First-principles data

DFT (PBEsol) gives HfMnSi (space group Pnma, #62) a unit cell dimension a of 6.450 angstrom, a lattice parameter b of 3.619 angstrom and a c-axis length of 7.506 angstrom.
DFT (PBEsol) predicts that Fe7Ni (space group P4/mmm, #123) (remark: doubtful) has a unit cell dimension a of 4.878 angstrom and a c-axis length of 3.453 angstrom.
DFT (r2SCAN) predicts that a boron substitutional on zinc (site 2 of 4) in Hg3Zn4Te7 (space group P1, #1) (1 out of 8) has a unit cell dimension a of 4.437 angstrom, a lattice parameter b of 9.962 angstrom, a c-axis length of 10.78 angstrom, an avg. dopant–NN distance (4 neighbors) of 2.374 angstrom and a lattice volume change on a per-atom basis of -1.892 %.
hybrid DFT (HSE06) predicts that ordered Hf0.25Zr0.75O2 (space group C222, #21) has a unit cell dimension a of 5.654 angstrom, a lattice parameter b of 10.65 angstrom and a c-axis length of 5.654 angstrom.
DFT (r2SCAN) gives Zr substituting for W in VWCr2 (space group P4/mmm) (1 in 8) a unit cell dimension a of 4.196 angstrom, a c-axis length of 2.979 angstrom, an avg. dopant–NN distance (8 neighbors) of 2.623 angstrom and a lattice volume change on a per-atom basis of 1.180 %.
hybrid DFT (HSE06) gives Al2AsBi (space group I-42d, #122) a unit cell dimension a of 6.018 angstrom, a c-axis length of 11.95 angstrom, a crystal density of 5.188 g/cm³, a mean nearest-neighbor separation of 2.545 angstrom and a shortest interatomic contact of 2.486 angstrom.
DFT (r2SCAN) predicts that BiSbTe (space group Pnma, #62) has a unit cell dimension a of 8.548 angstrom, a lattice parameter b of 4.266 angstrom and a c-axis length of 11.41 angstrom.
DFT (r2SCAN) predicts that Nb8CuRh7 (space group I4/mmm) (middle pair) has a unit cell dimension a of 8.007 angstrom, a c-axis length of 15.49 angstrom and a d_min(Cu–Cu) of 3.838 angstrom.
DFT (r2SCAN) gives ordered MgGe0.5Si0.5N2 (space group Pmn2_1, #31) a unit cell dimension a of 6.137 angstrom, a lattice parameter b of 5.701 angstrom and a c-axis length of 5.083 angstrom.
DFT (r2SCAN) predicts that a carbon substitutional on sulfur in luzonite (Cu3AsS4) (1 out of 16) has a unit cell dimension a of 5.210 angstrom, a c-axis length of 10.39 angstrom, an avg. dopant–NN distance (4 neighbors) of 1.909 angstrom and a lattice volume change on a per-atom basis of -2.693 %.
DFT (r2SCAN) predicts that TaRuRhGa (space group I-4m2) has a unit cell dimension a of 4.151 angstrom and a c-axis length of 6.813 angstrom.
r2SCAN+rVV10 predicts that In3Se4 (space group R-3m, #166) has a unit cell dimension a of 4.003 angstrom and a c-axis length of 38.11 angstrom. Experimentally, it has a = 3.964, c = 39.59 Å (layered rhombohedral).
DFT (r2SCAN) predicts that La4Si2Sb (space group I-42d, #122) has a unit cell dimension a of 9.494 angstrom and a c-axis length of 9.437 angstrom.
DFT (r2SCAN) predicts that Mg2NiAg (space group Fm-3m) has a unit cell dimension a of 6.330 angstrom.
DFT (r2SCAN) predicts that an aluminum substitutional on zinc (next to 8 Sc and 6 Zn) in Sc5FeZn4 (space group P4/mmm, #123) (1 out of 16) has a unit cell dimension a of 3.263 angstrom, a c-axis length of 16.70 angstrom, an avg. dopant–NN distance (14 neighbors) of 3.079 angstrom and a lattice volume change on a per-atom basis of 0.288 %.
DFT (r2SCAN) predicts that a tantalum substitutional on zirconium in Zr4NbGa3 (space group I4/mcm, #140) (12.5% Ta-doped) has a unit cell dimension a of 10.71 angstrom, a c-axis length of 5.265 angstrom, an avg. dopant–NN distance (15 neighbors) of 3.142 angstrom and a lattice volume change on a per-atom basis of -1.883 %.
DFT (r2SCAN) gives an antimony substitutional on selenium (site 2 of 2) in Zn6SSe2Te3 (space group Cm, #8) (1 out of 4) a unit cell dimension a of 21.80 angstrom, a lattice parameter b of 4.169 angstrom, a c-axis length of 7.122 angstrom, an avg. dopant–NN distance (4 neighbors) of 2.599 angstrom and a lattice volume change on a per-atom basis of 1.481 %.
DFT (r2SCAN) gives Ti3Ru2Cu (space group P4/mmm, #123) a unit cell dimension a of 3.062 angstrom and a c-axis length of 9.189 angstrom.
DFT (r2SCAN) predicts that a silicon substitutional on arsenic (4-fold site) in ordered CaNi2P0.5As1.5 (space group C222, #21) (1 out of 9) has a unit cell dimension a of 5.710 angstrom, a lattice parameter b of 5.720 angstrom, a c-axis length of 9.535 angstrom, an avg. dopant–NN distance (4 neighbors) of 2.254 angstrom and a lattice volume change on a per-atom basis of -1.052 %.
hybrid DFT (HSE06) predicts that ZnO2 (space group Pa-3) has a unit cell dimension a of 4.885 angstrom. Experiment gives it a = 4.871 Å (cubic, X-ray diffraction).
DFT (r2SCAN) gives F substituting for O (next to 2 Al and 1 As) in AlAsO4 (space group Cmmm) (1 in 32) a unit cell dimension a of 6.064 angstrom, a lattice parameter b of 6.315 angstrom, a c-axis length of 2.847 angstrom, an avg. dopant–NN distance (3 neighbors) of 1.973 angstrom and a lattice volume change on a per-atom basis of 1.518 %.
DFT (r2SCAN) gives an antimony substitutional on tin in Y4CSn2 (space group I4/mmm, #139) (1 out of 10) a unit cell dimension a of 4.795 angstrom, a c-axis length of 15.89 angstrom, an avg. dopant–NN distance (9 neighbors) of 3.349 angstrom and a lattice volume change on a per-atom basis of -0.138 %.
DFT (r2SCAN) predicts that MnFe5CoNi (space group Immm, #71) has a unit cell dimension a of 5.695 angstrom, a lattice parameter b of 5.727 angstrom and a c-axis length of 5.741 angstrom.
DFT (r2SCAN) gives a strontium substitutional on lanthanum (7-fold site) in La5YO9 (space group P31m, #157) (1 out of 10) a unit cell dimension a of 6.748 angstrom, a c-axis length of 6.068 angstrom, an avg. dopant–NN distance (7 neighbors) of 2.614 angstrom and a lattice volume change on a per-atom basis of 0.473 %.